Simulation summary

With DFT-PBEsol, we obtain for V2NbTa2C5 in Immm an average volume per atom of 10 Å³/atom. Calculations on the (11-20) 2H-CuGaO2 surface in #194 (6.0 Å thin film) with DFT-PBE yield an ionisation energy of 4.9 eV. Calculations on the (010) WP2 surface in #36 (16.7 Å thin film) with DFT-PBE yield a surface formation energy of 1.4 J/m^2. Calculations on HfTiVN3 in #156 with PET-OMat-S (machine-learned potential) yield an average volume per atom of 10 Å³/atom. With DFT (LDA), we obtain for the (11-20) surface of GaInAsBi in P3m1 (6.5 Å film) an ionisation energy of 4.9 eV. With DFT-PBE, we obtain for Ti substituting for Mn in MnGaGe in P4/nmm (25% Ti) an electronic density of states near the Fermi level (within about 0.4 eV) of 0.438 states/eV per atom, a spin polarisation of the electronic states near the Fermi level of 17.01 %, a total magnetic moment per cell of 6.611 μ_B and a largest on-site spin moment of 2.360 μ_B. With DFT-PBEsol, we obtain for the (010) surface of Fe2GeSi in Pmn21 (16.5 Å film) a work function of 4.8 eV. With r2SCAN+rVV10, we obtain for a sheet of GeSb2Se2Te2 in R3m (1 layer) a cleavage energy E_cl of 0.4 J/m^2.